Task: estimate the r²SCAN+rVV10 result for a single Cu adatom at an A step (with a square microfacet) of Ag(111).
Answer: energy at the step's foot relative to the terrace -0.648 eV

Task: estimate the HSE06 on r²SCAN geometries result for a Ga atom (neighbours O at 1.83, 1.87 and 1.88 Å; H at 1.61 Å; nearest metal In at 3.01 Å; 1.61 Å from the defect) at an O vacancy holding one H (charge 0; as H on metal; the missing O was bonded to 2 Ga and 1 Zn; nearest metals Ga at 1.7 Å, Zn at 1.9 Å, Ga at 2.3 Å, Zn at 3.0 Å and In at 3.4 Å) in amorphous In-Ga-Zn-O (In:Ga:Zn = 2:1:2) (remark: a learned potential made the glass; it may ionize in a larger cell; this form is never the stable one in HSE06).
Answer: net s spin on the atom (in its PAW sphere) -0.001 electrons, net p spin on the atom (in its PAW sphere) 0.006 electrons and net d spin on the atom (in its PAW sphere) 0.007 electrons

Task: estimate the BEEF-vdW on rev-vdW-DF2 geometries result for an ordered monolayer of the amine C6H7N (R-NH2 → RNH2*, R = phenyl) on bare (001) surface of the monoclinic polymorph of ZrO2 (remark: not checked against measurements; the surface may rebuild to a lower form; a small difference, which magnifies errors; at one density or more, includes a rearrangement of the surface).
Answer: reaction energy per added molecule (on going from 2.48 to 3.73 per nm², negative if favourable) -1.1 eV

Q: What does r²SCAN+rVV10 give for I adsorbed on clean Ru(0001), coverage 4.0 nm⁻² (lateral cell area of 0.76 nm²)?
A: The number of broken back bonds in the cell is 0.

Q: What does r²SCAN+rVV10 give for S-doped rutile TiO2 (1 S replacing O in 16 formula units) (stress-free, space group Fmm2, the ideal rutile cell's axes a ≤ b) (remark: not checked against measurements; the rutile cell can't hold a distortion that may lower it)?
A: The lattice constant a is 4.639 Å, the lattice constant b is 4.639 Å, the lattice constant c is 2.965 Å, the volume per formula unit is 31.89 Å³ and the largest deviation of a cell angle from 90° is 1.7 degrees.

Q: What does HSE06 on r²SCAN geometries give for crystalline BP (F-43m) containing 6.25 Ge_B impurities per hundred B sites (2.7×10²¹ cm⁻³) (periodically doped with neutral impurities, r2SCAN cell parameters from before doping, excluding SOC) (remark: not checked against measurements)?
A: The Fermi level above the conduction band edge (undoped host with as many electrons in rigid bands) is 0.476 eV and the density of states at the Fermi level (undoped host with as many electrons in rigid bands) is 9.5e+21 per eV per cm³.

Q: What does r²SCAN ΔSCF on r²SCAN+rVV10 geometries give for a Cl atom (in Cl4H3N2Si2; bonded to Si; one of 4 alike) of the adsorbed product of the step N-Si(SiCl3)Cl2* + N2H4 → N-Si(SiCl3)Cl(NHNH2)* + HCl (earlier: Si2Cl6 binds at N-H and loses Cl as HCl; SiCl3 = trichlorosilyl) on β-Si3N4 (0001) with surface densities of 6.0 nm⁻² for NH2 and 6.0 nm⁻² for NH (areal coverage of 0.67 per square nanometer) (remark: not checked against measurements; the product may have lower forms)?
A: The core-level Cl 2p3/2 binding-energy shift (relative to Cl bonded to Si in gaseous Si2Cl6) is -1.81 eV, the initial-state part of the Cl 2p3/2 shift (relative to Cl bonded to Si in gaseous Si2Cl6) is -1.02 eV and the final-state (screening) part of the Cl 2p3/2 shift (relative to Cl bonded to Si in gaseous Si2Cl6) is -0.79 eV.

Q: What does HSE06 ΔSCF on r²SCAN+rVV10 geometries give for a surface In atom (bonded to 5 O, and to N of the adsorbate; 1.3 Å below the adsorbate-free surface's top heavy atom) beside the adsorbed product of the step O-H* + SiH2(NEt2)2 → O-SiH2(NEt2)* + HNEt2 on hydroxylated bixbyite In2O3(111), with 3.4 bridging OH per nm² (coverage 0.56 per nm²) (remark: its lab check passed, but had no case like this; the product may have lower forms)?
A: The core-level In 3d5/2 binding-energy shift (relative to the substrate's own line) is 0.21 eV.

Task: estimate the optB88-vdW//rev-vdW-DF2 result for CO adsorbed on Al/Rh-terminated RhAl(110) precovered with 4.0 Al(CH3) per nm² (1.01 nm² cell) (remark: the same calculation in rev-vdW-DF2 missed its lab check on clean surfaces).
Answer: adsorption energy (negative if bound) -1.81 eV and change in adsorption energy from the clean surface (positive if weaker) 0.01 eV

Task: estimate the r²SCAN-D4/SMD//B3LYP-D4 result for Si–O bond cleavage in SiF3-OSi(OH)3 (a cluster model of SiO2) by OH⁻ in aqueous solution (no explicit water beyond the model, etchant concentration 1 mol·L⁻¹, associative mechanism) (remark: this method missed its lab check; with so few waters the separated reactants lie too high, so the etchant seems too reactive).
Answer: Gibbs energy of the reactant complex relative to the separated reactants (25 °C) -70.1 kJ/mol, Gibbs energy of the first transition state relative to the separated reactants (Si-O forms and H transfer, 25 °C) -64.5 kJ/mol, Gibbs energy of the intermediate relative to the separated reactants (adduct, 25 °C) -136.8 kJ/mol, Gibbs energy of the second transition state relative to the separated reactants (Si-O breaks and H transfer, 25 °C) -54.3 kJ/mol and Gibbs energy of the product complex relative to the separated reactants (25 °C) -101.0 kJ/mol

Task: estimate the optB88-vdW//rev-vdW-DF2 result for *HCOOH → *HCOO + *H on CH2CHCHCH2*-precovered Mo(110), 1.8 CH2CHCHCH2* nm⁻² (simulation cell of 1.12 nm² in the surface plane) (remark: not checked against measurements; the layer has a lower arrangement that the search missed).
Answer: reaction energy (each species adsorbed separately) -1.35 eV

Task: estimate the r2SCAN result for Al/Nb-codoped HfO2 in the antipolar Pbca phase, 6.25 cation% Al and 6.25 cation% Nb (film constrained in plane to the (001) net of the polar phase, biaxially strained by -2%, own lowest-energy orientation, alloy modeled by one Hf28Al2Nb2O64 SQS) (remark: not checked against measurements).
Answer: shortest edge of the pseudocubic cell 4.891 Å, middle edge of the pseudocubic cell 5.152 Å and longest edge of the pseudocubic cell 5.200 Å

Task: estimate the RPBE on rescaled r²SCAN geometries result for a freestanding NW (wire axis ∥ [100], D = 0.93 nm) of W2N (I4_1/amd, #141) (W16N8 per period, 24 atoms in total) (remark: not checked against measurements).
Answer: excess energy over the bulk crystal (0 K) 0.720 eV/atom and excess energy per nominal surface area (0 K) 2.17 J/m²

Task: estimate the RPBE//r²SCAN+rVV10 result for the reaction Cl(surface) + HF(g) → F(surface) + HCl(g) on mixed Cl/F-terminated Ge(100)-(2×1), made from the one-Cl-per-dimer-atom surface by replacing 0.8 Cl per nm² with F (lateral cell area of 1.28 nm²) (remark: r2SCAN+rVV10 missed its lab check on metals).
Answer: mean reaction energy (from zero up to this coverage) 0.27 eV

Q: What does r2SCAN give for a pair made of an aluminum substitutional on scandium and a nitrogen substitutional on oxygen in cubic Sc2O3 (Ia-3, #206) (charge +4, C1 symmetry, local vibrational mode: the 4th highest of 6 found about its light atoms, mainly a stretch of O-Al)?
A: The share of the mode's kinetic energy (on an O 1.74 Å from the defect's Al) is 0.63, the share of the mode's kinetic energy (on the defect's Al) is 0.26 and the angle of the motion from a ⟨110⟩ direction (for the defect's Al) is 8 degrees.

Task: estimate the r2SCAN result for S_P at the P core of the 90° Shockley partial dislocation in InP (F-43m, #216) (Burgers vector 1/6⟨112⟩, line along ⟨110⟩, glide plane (111), core structure: glide set, with the double-period reconstruction, one defect per 16.7 Å of line).
Answer: distance from S to its nearest atom (in the bulk, charge +1) 2.65 Å and Löwdin charge of S (in the bulk, charge +1) -0.28 e